YNi4Sn (Cmmm)
functional: LDA+U+SOC
mean density of states in a window of roughly ±0.2 eV centred on E_F: 0.761 states/eV per atom

orthorhombic NbInO4 (Pnc2, No. 30)
functional: r2SCAN+D3(BJ)-ATM
wavenumber of the lowest-lying optical phonon at the Brillouin zone centre (negative if imaginary): 129.1 cm-1
average electronic part of the relative permittivity: 4.825
isotropically averaged refractive index n(λ → ∞): 2.197

orthorhombic HRhSe2 (Pmn21, No. 31)
functional: mTASK
orientationally averaged effective hole mass (harmonic average): 0.778 m0

Sn2Bi2S5 (Cm)
functional: N12
ΔE_f: -0.3 eV per atom

cubic MgMn4Nb (F-43m, No. 216)
functional: MS-B86bl
remark: doubtful
V/N: 13 Å³/atom

Mg4ZnCd3In4 (P-43m)
functional: PBEsol
ΔE_f: 0.0 eV per atom

rhombohedral AlY2C (R-3m, No. 166)
functional: PBEsol
Debye temperature (elastic): 347.0 K

rhombohedral AlIn6As6P (R3m, No. 160)
functional: HSE06
computed E_gap: 0.7 eV

tetragonal AlLiS2 (P-4m2, No. 115)
functional: r²SCAN
density: 2.093 g/cc
average nearest-neighbor distance ⟨d_NN⟩: 2.302 Å
a-axis lattice constant: 3.689 Å
c: 5.715 Å
average Al-site bond length (4 nearest neighbors): 2.269 Å

trigonal Nb5TaS6 (P-31m, No. 162), +3% biaxial strain in (0001), no Poisson relaxation
functional: MACE-MPA-0 (machine-learned potential)
wavenumber of the lowest-lying optical phonon at the Brillouin zone centre (negative if imaginary): -96.32 cm-1

rhombohedral Cs2Ge2O3 (R-3m, No. 166), at the lattice parameters of Cs2Sn2O3
functional: r²SCAN
remark: doubtful
average electronic part of the relative permittivity: 4.201
isotropically averaged refractive index n(λ → ∞): 2.050

rhombohedral ordered Hg0.4Zn0.6S0.4Te0.6 (R3m, No. 160)
functional: optB88-vdW
V/N: 28 Å³/atom